First-principles data

GeSi5N8 in Pm, neutral N vacancy (site 7 of 8), 28-atom cell | PBE (remark: doubtful) | net magnetic moment of the simulation cell (spin only) 0.500 μ_B | maximum local spin moment 0.036 μ_B
rhombohedral ordered In1.5Ga0.5O3 in #146, neutral missing indium atom (site 1 of 3), 40-atom simulation cell | PBE | net magnetic moment of the simulation cell (spin only) 3 μ_B | maximum local spin moment 0.421 μ_B
indium monoarsenide, substitutional germanium impurity at the arsenic site, 25% Ge substitution | SCAN (remark: doubtful) | net magnetic moment of the simulation cell (spin only) 0.458 μ_B | maximum local spin moment 0.109 μ_B
SiGe2N4 in P1, Al substituting for Ge (site 6 of 8), 1 in 8 | PBEsol (remark: doubtful: the moment doesn't fit the electron count, so bands are partly filled on this k-mesh) | net magnetic moment of the simulation cell (spin only) 0.500 μ_B | maximum local spin moment 0.058 μ_B
SmSI-type hafnium chloronitride, substitutional oxygen impurity at the chlorine site, with 25% oxygen and +1.6% equibiaxial strain parallel to (0001) in the ordered crystal's frame | PBE+D3(BJ) | net magnetic moment of the simulation cell (spin only) 1 μ_B | maximum local spin moment 0.352 μ_B
orthorhombic strontium diiodide in #62, neutral missing strontium atom, 24-atom simulation cell | PBE (remark: doubtful: the moment doesn't fit the electron count, so bands are partly filled on this k-mesh) | net magnetic moment of the simulation cell (spin only) 1.764 μ_B | maximum local spin moment 0.155 μ_B
rhombohedral manganous oxide in #166, neutral native oxygen interstitial, biaxially strained by +4.5% in the (0001) plane, cell of 32 atoms | optB86b-vdW+U | net magnetic moment of the simulation cell (spin only) 0.001 μ_B | maximum local spin moment 4.569 μ_B
monoclinic MgCu2O4 in #15, neutral missing magnesium atom, 28-atom simulation cell | PBEsol+D3(BJ) | net magnetic moment of the simulation cell (spin only) 1.998 μ_B | maximum local spin moment 0.168 μ_B
Hf3Zr3N4O6 in Cm, neutral Zr vacancy (site 3 of 3), 32-atom cell | LDA | net magnetic moment of the simulation cell (spin only) 4 μ_B | maximum local spin moment 1.085 μ_B
triclinic ordered AlTa0.5Nb0.5O4 in #1, substitutional nitrogen impurity at the oxygen site (site 4 of 8), 1 of 24 replaced | PBE | net magnetic moment of the simulation cell (spin only) 1 μ_B
trigonal In3P2Sb in #156, substitutional tin impurity at the antimony site, 1 of 4 replaced | WC (remark: doubtful) | net magnetic moment of the simulation cell (spin only) 0.403 μ_B | maximum local spin moment 0.049 μ_B
2H-molybdenum(IV) selenide, neutral native molybdenum interstitial, 24-atom simulation cell | rev-vdW-DF2 (remark: doubtful: the moment doesn't fit the electron count, so bands are partly filled on this k-mesh) | net magnetic moment of the simulation cell (spin only) 3.625 μ_B | maximum local spin moment 2.198 μ_B
mixed-valence perovskite CsAuCl3, neutral copper interstitial, 30-atom simulation cell | r2SCAN (remark: doubtful: the moment doesn't fit the electron count, so bands are partly filled on this k-mesh) | net magnetic moment of the simulation cell (spin only) 0.556 μ_B | maximum local spin moment 0.089 μ_B
wolframite-type manganese(II) molybdate, substitutional vanadium impurity at the molybdenum site, 1 of 4 replaced | RPBE+U (remark: doubtful) | net magnetic moment of the simulation cell (spin only) 0.126 μ_B | maximum local spin moment 4.354 μ_B
hexagonal ordered GaSe0.5S0.5 in #187, substitutional arsenic impurity at the selenium site, 1 of 8 replaced | PBE+D3(BJ) (remark: doubtful: the moment doesn't fit the electron count, so bands are partly filled on this k-mesh) | net magnetic moment of the simulation cell (spin only) 0.555 μ_B | maximum local spin moment 0.047 μ_B
monoclinic MgCuO2 in #11, substitutional nitrogen impurity at the oxygen site (site 4 of 4), 12.5% N substitution | PBEsol (remark: doubtful: the moment doesn't fit the electron count, so bands are partly filled on this k-mesh) | net magnetic moment of the simulation cell (spin only) 1.22 μ_B | maximum local spin moment 0.469 μ_B
trigonal ZrSSe in #156, neutral missing sulfur atom, 27-atom simulation cell | rev-vdW-DF2 (remark: doubtful) | net magnetic moment of the simulation cell (spin only) 0.257 μ_B | maximum local spin moment 0.025 μ_B
Hf3ZrO8 in Amm2, Sc substituting for Hf (site 1 of 2), 1 in 6 | PBEsol (remark: doubtful: the moment doesn't fit the electron count, so bands are partly filled on this k-mesh) | net magnetic moment of the simulation cell (spin only) 0.775 μ_B | maximum local spin moment 0.124 μ_B
α-disodium disulfide in #189, substitutional bromine impurity at the sulfur site (site 2 of 2), 5.56% Br substitution | PBE (remark: doubtful) | net magnetic moment of the simulation cell (spin only) 0.105 μ_B | maximum local spin moment 0.011 μ_B
orthorhombic ordered In0.5Al0.5P0.5Sb0.5 in #25, neutral missing antimony atom, 32-atom simulation cell | PBEsol (remark: doubtful) | net magnetic moment of the simulation cell (spin only) 0.283 μ_B | maximum local spin moment 0.024 μ_B
HfZr2TiO8 in Pm, neutral H interstitial, 24-atom cell | PBEsol | net magnetic moment of the simulation cell (spin only) 1 μ_B | maximum local spin moment 0.260 μ_B
rhombohedral InAlO3 in #161, neutral missing aluminum atom, 40-atom simulation cell | PBEsol | net magnetic moment of the simulation cell (spin only) 2.999 μ_B | maximum local spin moment 0.303 μ_B
trigonal SiSSe in #156, substitutional antimony impurity at the silicon site, 1 of 9 replaced | PBEsol+D3(BJ) (remark: doubtful) | net magnetic moment of the simulation cell (spin only) 0.379 μ_B | maximum local spin moment 0.038 μ_B
monoclinic ordered Sn0.5Ge1.5SiN4 in #6, neutral missing nitrogen atom (site 1 of 8), 28-atom simulation cell | PBEsol (remark: doubtful) | net magnetic moment of the simulation cell (spin only) 0.187 μ_B | maximum local spin moment 0.034 μ_B
hexagonal caesium magnesium chloride in #194, neutral native cesium interstitial, 30-atom simulation cell | PBE | net magnetic moment of the simulation cell (spin only) 1 μ_B | maximum local spin moment 0.136 μ_B
orthorhombic carbon in #69, neutral native carbon interstitial, 24-atom simulation cell | LDA (remark: doubtful: the moment doesn't fit the electron count, so bands are partly filled on this k-mesh) | net magnetic moment of the simulation cell (spin only) 0.550 μ_B | maximum local spin moment 0.036 μ_B
SnZnS2, substitutional indium impurity at the tin site in a sheet, 11.1% In substitution | WC | net magnetic moment of the simulation cell (spin only) 0.992 μ_B | maximum local spin moment 0.130 μ_B
Sc4GaAl3N8 in Pm, neutral N vacancy (next to 2 Ga and 4 Sc), 32-atom cell | r2SCAN (remark: doubtful: the moment doesn't fit the electron count, so bands are partly filled on this k-mesh) | net magnetic moment of the simulation cell (spin only) 0.720 μ_B | maximum local spin moment 0.096 μ_B
monoclinic ordered Ga1.5Al0.5O3 in #8, substitutional nitrogen impurity at the oxygen site (site 2 of 6), 1 of 18 replaced | PBE | net magnetic moment of the simulation cell (spin only) 1 μ_B | maximum local spin moment 0.556 μ_B
Mg2GeHfO6 in R3, neutral Mg vacancy (site 2 of 2), 40-atom cell | PBEsol | net magnetic moment of the simulation cell (spin only) 2 μ_B | maximum local spin moment 0.201 μ_B
cubic GeC7 in #215, substitutional calcium impurity at the germanium site, 1 of 8 replaced | LDA | net magnetic moment of the simulation cell (spin only) 2 μ_B | maximum local spin moment 0.296 μ_B
rock-salt caesium iodide, neutral missing cesium atom, 32-atom simulation cell | PBEsol | net magnetic moment of the simulation cell (spin only) 0.977 μ_B | maximum local spin moment 0.076 μ_B